Simulation summary

Crystal, Symmetry, System, Theory, Remark, Result
Ga1 Ti2 Zn1, P4/mmm, "lead substitutional on gallium, 1 of 8 replaced", r2SCAN, -, density of states within about 0.4 eV of the Fermi level 0.801 states/eV per atom
Ag1 La4 Mg3, P4/mmm, "palladium substitutional on silver, 1 of 4 replaced", PET-MAD-S 1.6 (machine-learned potential), -, substitution energy -0.93 eV
Cl3 Rb1 Sn1, R-3, "thallium substitutional on tin, 12.5% Tl substitution", r2SCAN+D3(BJ), -, net spin moment of the cell 1 μB; largest spin moment on one atom 0.073 μB
Nb1 Pt12 Ti3, P4/mmm, "neutral titanium-on-platinum antisite (site 2 of 5), vs. pure elements, 32 atoms/cell", MACE-MPA-0 (machine-learned potential), -, formation energy -0.72 eV
Co1 In2, -, "(101) slab, thickness: approx. 8 Å", LDA, -, work function 4.58 eV
Cd1 Cs1 Li1 Te2, I-4m2, -, HSE06, -, calculated smallest direct gap 2.384 eV
Ge3 Ni5, P6_3/mcm, "aluminum substitutional on germanium, 1 of 12 replaced", r2SCAN, -, lattice constant a 6.845 Å; lattice constant c 4.811 Å; mean distance from the doped site to its 9 nearest neighbours 2.448 Å; change in volume per atom -0.558 %
Cl2 Pt1 S2, C2/m, "two-dimensional (2D) nanosheet, thickness 1 layer", r2SCAN+D3(BJ), -, formation energy -0.50 eV/atom
Ni9Zn2Sb, P4/mmm, "neutral Sb vacancy, 48-atom cell", r2SCAN, -, mean outward shift of the defect site's first shell of neighbours -0.086 Å; largest shift of a host atom 0.110 Å
Ge1 Sb1 Sc1 Te4, P1, "neutral vacancy on the tellurium sublattice (next to 1 Ge, 1 Sb and 2 Sc), vs. pure elements, 28 atoms/cell", PBEsol, -, formation energy 1.52 eV
CdZnS2, Pmn21, "(110) surface, 6.8 Å film", r2SCAN+rVV10+SOC, -, electron affinity 3.89 eV
Ga1 Ir2 Zn1, P4/mmm, "neutral zinc-on-gallium antisite, vs. pure elements, 32 atoms/cell", r2SCAN, -, formation energy 0.70 eV
ordered MoTeSe0.5S0.5, -, two-dimensional (2D) nanosheet, SCAN, doubtful, electron affinity 3.92 eV
Ir1 La1 N1 Si1, P4/nmm, -, r2SCAN, -, density of states within about 0.4 eV of the Fermi level 0.308 states/eV per atom
Ga2 Mn1 Rh1 Ru2, C2/m, -, PBEsol, not the ground state, volume 13.2 Å³/atom
Al3 Ga2 In2 P7, R3m, "neutral vacancy on the gallium sublattice (site 2 of 2), 42-atom simulation cell", r2SCAN, -, mean outward shift of the defect site's first shell of neighbours -0.018 Å; largest shift of a host atom 0.091 Å